compound, space group, theory, remark, result
Y7Rh2S2, Imm2, r²SCAN, -, volume 24 Å³ per atom
C10H13ClO2, P21, r2SCAN+rVV10 shifted to the HSE06 gap, -, refractive index at 589 nm (along b) 1.66; refractive index at 589 nm (nearly perpendicular to the bc plane) 1.75; refractive index at 589 nm (at 5° from c) 1.86
intermetallic Nb6WRh, "I4/mmm, #139", r²SCAN, -, formation energy -0.1 eV per atom
intermetallic TiTaFe4, "F-43m, #216", r²SCAN, -, field gradient Vzz (Ti) 0.00 ×10²¹ V/m²; field gradient Vzz (Ta) 0.00 ×10²¹ V/m²; field gradient Vzz (Fe) -5.16 ×10²¹ V/m²; field gradient's asymmetry (Fe) 0.00
cesium hafnium chloride Cs2HfCl8, "C2/m, #12", r2SCAN+rVV10, -, quadrupole coupling size (Hf) 1157 MHz; highest NQR line (Hf) 248 MHz
intermetallic Rh7Ir2, "P-31m, #162", r²SCAN, -, mean Bader charge (Rh) 0.03 e; mean Bader charge (Ir) -0.10 e
Ca6TeS4, "Cmcm, #63", r2SCAN+rVV10, -, volume 25 Å³ per atom
C8H8CoN4O2S2, "P2_1/c, #14", r2SCAN+rVV10, -, energy above hull 371 meV/atom; cohesive energy 4.71 eV/atom; density 1.92 g/cm³
C12H10Ho2O16, P-1, r2SCAN+rVV10, 4f levels left out, theoretical least direct gap slope with log volume 0.08 eV; hydrostatic bulk modulus 37.3 GPa
CrAsS3, "Pnma, #62", r2SCAN+rVV10, -, "electrons per atom (filled shells, Cr 3d) 4.7; band centre from the valence band top (filled shells, Cr 3d) -2.06 eV; electrons per atom (filled shells, As 4s) 1.8; band centre from the valence band top (filled shells, As 4s) -10.64 eV; electrons per atom (filled shells, As 4p) 2.6; electrons per atom (filled shells, S 3p) 4.5"
BaMgIrO6, P312, HSE06, -, theoretical least direct gap 1.27 eV
strontium cobalt oxide SrCo3O6, "C2/m, #12", r2SCAN+U, -, volume 12 Å³ per atom
aluminum osmium oxide AlOsO4, "I4_1md, #109", r²SCAN, -, largest spin moment within a sphere 1.20 μB; mean spin splitting in the top 1 eV of filled states 0.206 eV; mean spin splitting in the bottom 1 eV of empty states 0.12 eV; best other order less best altermagnet 36 meV per magnetic atom
sodium barium copper fluoride Na4BaCu3F12, "Im-3, #204", r²SCAN, -, distance to the next valence band of its spin 0.00 eV; distance to the valence top of the other spin 0.03 eV
Nd2Te4O11, "C2/c, #15", r²SCAN, -, electron mass (at 14° from c) 1.0 m_e; electron mass (along b) 3.3 m_e; electron mass (at 14° from the normal to the bc plane) 3.9 m_e
PaSbS4, "C2/m, #12", r2SCAN+rVV10 shifted to the HSE06 gap, -, refractive index at 589 nm (perpendicular to the bc plane) 2.65; refractive index at 589 nm (along b) 3.38; refractive index at 589 nm (along c) 3.55